Calculated properties

When P1 Pd6 Te2 (I4mm) is calculated with LDA, the density of states within about 0.2 eV of the Fermi energy is 0.625 states/eV per atom.